Computed values

GGA-PBEsol run on RuPd2Pt6 (space group Immm) (remark: doubtful) finished: E_f = 0.02 eV atom⁻¹